Simulation summary

[r²SCAN] ErMgSn [I4/mmm] (remark: metallic, and in good metals electrons carry most of the heat): κel at room temperature from the Wiedemann–Franz relation = 30 W/mK, Pugh's ductility index (B/G) = 1.49, P-wave velocity VP = 4.18 km s⁻¹, shear wave velocity = 2.49 km s⁻¹, average acoustic velocity = 2.76 km s⁻¹, Debye temperature (ΘD) = 281 K, minimum lattice contribution to the thermal conductivity = 0.60 W/mK